DFT results

Compound & Symmetry & Case & Method & Remark & Result \\
\hline
LiN$_3$ & No. 166 & - & WC & - & lowest optical phonon at the zone centre (negative if imaginary) 130.6 cm⁻¹ \\
Bi$_2$MgS$_6$ & No. 12 & - & r²SCAN & doubtful & hole mass (harmonic mean over directions) 1.579 m_e \\
AlGa$_2$BP$_4$ & No. 156 & +1.5% equibiaxial strain in (10$\bar{1}$0) & PET-MAD-S 1.6 (machine-learned potential) & - & energy relative to the unstrained cell 5.548 meV/atom; mean in-plane stress, positive in tension 3.144 GPa \\
CaScNi2Al4 & Amm2 & - & r²SCAN & - & electron-phonon coupling constant λ 0.326; electrons' mean free path at 300 K 7.026 nm \\
MnGa & P213 & - & PBEsol & - & volume 13 Å³/atom \\
ZrCdAg$_2$S$_4$ & No. 121 & -1% equibiaxial strain in (100) & PET-MAD-S 1.6 (machine-learned potential) & - & volume 24 Å³/atom \\
Sr2PdAlGa2 & P-6m2 & - & PET-OMat-S (machine-learned potential) & - & formation energy -0.5 eV/atom \\
SnInTlHgI$_4$ & No. 8 & - & LDA & doubtful: it includes the strain energy of another functional's geometry & energy of mixing from HgTl2SnI4 and HgIn2SnI4 in the C2/m structure 0.794 meV/atom \\
OF2 & I41/amd & at 0.5 GPa & r²SCAN+D3(BJ) & - & computed smallest direct gap 3.664 eV \\
Ba2STe & P4/mmm & - & PET-OMat-S+D3(BJ) (machine-learned potential) & - & energy relative to the R-3m structure 62.26 meV/atom \\
Ni$_2$PtTi & No. 63 & - & HSE06 & - & density of states within about 0.2 eV of the Fermi level 0.180 states/eV per atom \\
ordered In$_{0.6}$Al$_{0.4}$Sb$_{0.4}$As$_{0.6}$ & No. 160 & - & OFR2 & - & volume 28 Å³/atom \\
CdNa$_4$N$_2$ & No. 166 & - & r²SCAN & - & computed band gap 0.6 eV \\
kesterite SnCu$_2$BeS$_4$ & - & - & r²SCAN+SOC & - & volume 18 Å³/atom \\
YBiSbInO$_6$ & No. 146 & pressure: 2 GPa & evGW@r²SCAN & - & computed band gap 4.4 eV \\
SnSi2 & I-4m2 & +1% biaxial strain in the (001) plane & PBEsol & - & energy relative to the unstrained cell 1.659 meV/atom; mean in-plane stress, positive in tension 1.153 GPa \\